With r2SCAN-D4//ωB97X-D3(BJ), we obtain for gaseous ZnCl2(NH3) (name: amminedichlorozinc) (remark: not checked against measurements) a first vertical ionization energy of 10.01 eV, an adiabatic ionisation potential (AIP) of 9.68 eV, an EA_v of 0.26 eV, an AEA of 0.54 eV and an E(neutral) − E(anion) at the anion's equilibrium geometry of 1.86 eV.
With ωB97M-V//ωB97X-D3(BJ), we obtain for gaseous In(NCO)3 (name: tris(isocyanato)indium) (remark: not checked against measurements) a first vertical ionization energy of 11.29 eV, an adiabatic ionisation potential (AIP) of 10.45 eV, an EA_v of 0.87 eV, an AEA of 2.78 eV and an E(neutral) − E(anion) at the anion's equilibrium geometry of 3.94 eV.
With B2GP-PLYP-D3(BJ)//ωB97X-D3(BJ), we obtain for gaseous TiCl(NMe2) (name: chloro(dimethylamido)titanium) (remark: not checked against measurements) a first vertical ionization energy of 6.81 eV and an adiabatic ionisation potential (AIP) of 6.60 eV.
With CCSD(T)//ωB97X-D3(BJ), we obtain for gaseous HfH3(SH) (name: trihydrido(sulfanyl)hafnium) (remark: not checked against measurements) a first vertical ionization energy of 10.53 eV, an adiabatic ionization potential with rearrangement of the cation of 8.87 eV, an EA_v of 0.36 eV, an AEA of 0.74 eV and an E(neutral) − E(anion) at the anion's equilibrium geometry of 1.04 eV.
With ωB97M-V//ωB97X-D3(BJ), we obtain for gaseous PtMe2(cod) (name: (1,5-cyclooctadiene)dimethylplatinum) (remark: not checked against measurements) a first vertical ionization energy of 7.82 eV and an adiabatic ionisation potential (AIP) of 7.60 eV.
With ωB97M-V//ωB97X-D3(BJ), we obtain for gaseous MoMeF (name: fluoro(methyl)molybdenum) (remark: not checked against measurements) a first vertical ionization energy of 8.04 eV, an adiabatic ionisation potential (AIP) of 7.93 eV and an EA_v of 0.70 eV.
With B2GP-PLYP-D3(BJ)//ωB97X-D3(BJ), we obtain for gaseous GeF2Cl2 (name: dichlorodifluorogermane) a first vertical ionization energy of 12.65 eV.
With ωB97M-V//ωB97X-D3(BJ), we obtain for gaseous Ti(NH2)4 (name: tetraamidotitanium) (remark: not checked against measurements) a first vertical ionization energy of 9.01 eV, an adiabatic ionisation potential (AIP) of 8.12 eV, an AEA of 0.30 eV and an E(neutral) − E(anion) at the anion's equilibrium geometry of 0.88 eV.
Calculations on gaseous Mo(C4H6)(CO)3 (name: (butadiene)tricarbonylmolybdenum) with B2GP-PLYP-D3(BJ)//ωB97X-D3(BJ) (remark: not checked against measurements) yield a first vertical ionization energy of 7.87 eV, an adiabatic ionisation potential (AIP) of 7.62 eV, an EA_v of 1.34 eV, an AEA of 1.70 eV and an E(neutral) − E(anion) at the anion's equilibrium geometry of 1.95 eV.
With PBE0-D3(BJ)//ωB97X-D3(BJ), we obtain for gaseous BMe2(NCO) (name: (isocyanato)dimethylborane) (remark: not checked against measurements) a first vertical ionization energy of 10.17 eV and an adiabatic ionisation potential (AIP) of 9.71 eV.
With CCSD(T)//ωB97X-D3(BJ), we obtain for gaseous ZrF2Cl (name: chlorodifluorozirconium) a first vertical ionization energy of 8.17 eV.
Calculations on gaseous ZrCl4 (name: zirconium tetrachloride) with PBE0-D3(BJ)//ωB97X-D3(BJ) yield a first vertical ionization energy of 11.48 eV.
With r2SCAN-D4//ωB97X-D3(BJ), we obtain for gaseous ReI4 (name: rhenium tetraiodide) (remark: not checked against measurements) a first vertical ionization energy of 7.29 eV, an adiabatic ionisation potential (AIP) of 7.11 eV and an AEA of 3.13 eV.
Calculations on gaseous BH3(NHMe2) (name: (dimethylamine)trihydridoboron) with r2SCAN-D4//ωB97X-D3(BJ) (remark: not checked against measurements) yield a first vertical ionization energy of 10.05 eV and an adiabatic ionisation potential (AIP) of 8.64 eV.
Calculations on gaseous SeMeBr (name: bromo(methyl)selenium) with CCSD(T)//ωB97X-D3(BJ) (remark: not checked against measurements) yield a first vertical ionization energy of 8.74 eV, an adiabatic ionisation potential (AIP) of 8.69 eV, an EA_v of 0.29 eV, an AEA of 1.55 eV and an E(neutral) − E(anion) at the anion's equilibrium geometry of 2.61 eV.
With PBE0-D3(BJ)//ωB97X-D3(BJ), we obtain for gaseous Mn(OAc)2 (name: bis(acetato)manganese) (remark: not checked against measurements) a first vertical ionization energy of 9.38 eV and an adiabatic ionisation potential (AIP) of 7.88 eV.
With CCSD(T)//ωB97X-D3(BJ), we obtain for gaseous AlH3(PH3) (name: trihydrido(phosphine)aluminium) (remark: not checked against measurements) a first vertical ionization energy of 10.36 eV, an adiabatic ionisation potential (AIP) of 9.12 eV, an adiabatic electron affinity (AEA) with the anion as a loose complex of fragments of 0.12 eV and a VDE (fragmented anion, loosely held together) of 2.68 eV.
With ωB97M-V//ωB97X-D3(BJ), we obtain for gaseous CF3CH2CHF2 (name: 1,1,1,3,3-pentafluoropropane) (remark: unsure, as CCSD(T) disagrees) a first vertical ionization energy of 12.94 eV.
Calculations on gaseous AlMe2(nBu) (name: butyldimethylaluminium) with PBE0-D3(BJ)//ωB97X-D3(BJ) yield a first vertical ionization energy of 8.78 eV and an adiabatic ionisation potential (AIP) of 7.95 eV.
Calculations on gaseous SiF3(SMe) (name: trifluoro(methanethiolato)silane) with ωB97M-V//ωB97X-D3(BJ) (remark: not checked against measurements) yield a first vertical ionization energy of 10.23 eV, an adiabatic ionisation potential (AIP) of 9.77 eV and an adiabatic electron affinity (AEA) with the anion as a loose complex of fragments of 0.68 eV.
Calculations on gaseous Mo(CO)2 (name: dicarbonylmolybdenum) with B2GP-PLYP-D3(BJ)//ωB97X-D3(BJ) (remark: a ground state's spin is unsure) yield a first vertical ionization energy of 7.62 eV.
Calculations on gaseous B(SiCl3)Cl2 (name: dichloro(trichlorosilyl)borane) with ωB97M-V//ωB97X-D3(BJ) (remark: not checked against measurements) yield a first vertical ionization energy of 10.71 eV, an adiabatic ionisation potential (AIP) of 9.92 eV, an EA_v of 1.00 eV, an AEA of 1.55 eV and an E(neutral) − E(anion) at the anion's equilibrium geometry of 2.01 eV.
With r2SCAN-D4//ωB97X-D3(BJ), we obtain for gaseous CBr2 (name: dibromomethylene) (remark: this method's mean absolute error is over its lab check's limit) a first vertical ionization energy of 9.31 eV.
With r2SCAN-D4//ωB97X-D3(BJ), we obtain for gaseous CH2FCH2 (name: 2-fluoroethyl radical) (remark: not checked against measurements) a first vertical ionization energy of 9.33 eV, an adiabatic ionization potential with rearrangement of the cation of 7.77 eV, an EA_v of -0.12 eV, an adiabatic electron affinity (AEA) with the anion as a loose complex of fragments of 1.55 eV and a VDE (fragmented anion, loosely held together) of 3.60 eV.
With CCSD(T)//ωB97X-D3(BJ), we obtain for gaseous AuMe(NH3) (name: ammine(methyl)gold) (remark: not checked against measurements) a first vertical ionization energy of 8.62 eV and an adiabatic ionisation potential (AIP) of 8.49 eV.
Calculations on gaseous Cu(allyl) (name: (allyl)copper) with PBE0-D3(BJ)//ωB97X-D3(BJ) (remark: not checked against measurements) yield a first vertical ionization energy of 7.70 eV, an adiabatic ionisation potential (AIP) of 7.26 eV, an EA_v of 0.61 eV, an adiabatic electron affinity (anion optimises to a rearranged structure) of 0.68 eV and an anion vertical detachment energy (after anion rearrangement) of 0.71 eV.
Calculations on gaseous GeMe2(SiH3) (name: dimethyl(silyl)germanium) with r2SCAN-D4//ωB97X-D3(BJ) (remark: not checked against measurements) yield a first vertical ionization energy of 7.41 eV, an adiabatic ionisation potential (AIP) of 6.61 eV, an EA_v of 0.77 eV, an AEA of 1.55 eV and an E(neutral) − E(anion) at the anion's equilibrium geometry of 2.13 eV.
With r2SCAN-D4//ωB97X-D3(BJ), we obtain for gaseous Zr(CH2Ph)Cl3 (name: (benzyl)trichlorozirconium) (remark: not checked against measurements) a first vertical ionization energy of 8.31 eV, an adiabatic ionization potential with rearrangement of the cation of 7.44 eV, an EA_v of 0.88 eV, an adiabatic electron affinity (anion optimises to a rearranged structure) of 1.39 eV and an anion vertical detachment energy (after anion rearrangement) of 1.77 eV.
With B2GP-PLYP-D3(BJ)//ωB97X-D3(BJ), we obtain for gaseous AlS (name: aluminium monosulfide) (remark: not checked against measurements) a first vertical ionization energy of 9.22 eV, an adiabatic ionisation potential (AIP) of 9.02 eV, an EA_v of 2.52 eV, an AEA of 2.58 eV and an E(neutral) − E(anion) at the anion's equilibrium geometry of 2.60 eV.
Calculations on gaseous NiFCl (name: chlorofluoronickel) with CCSD(T)//ωB97X-D3(BJ) (remark: not checked against measurements) yield a first vertical ionization energy of 11.83 eV, an EA_v of 2.64 eV, an AEA of 2.68 eV and an E(neutral) − E(anion) at the anion's equilibrium geometry of 2.95 eV.
Calculations on gaseous Mo(iPr)F5 (name: pentafluoro(isopropyl)molybdenum) with B2GP-PLYP-D3(BJ)//ωB97X-D3(BJ) (remark: not checked against measurements) yield a first vertical ionization energy of 10.57 eV, an EA_v of 2.74 eV, an AEA of 3.33 eV and an E(neutral) − E(anion) at the anion's equilibrium geometry of 3.82 eV.
With CCSD(T)//ωB97X-D3(BJ), we obtain for gaseous TeCl(OMe) (name: chloro(methoxo)tellurium) (remark: not checked against measurements) a first vertical ionization energy of 8.55 eV, an adiabatic ionisation potential (AIP) of 8.35 eV, an EA_v of 0.40 eV, an AEA of 1.89 eV and an E(neutral) − E(anion) at the anion's equilibrium geometry of 3.28 eV.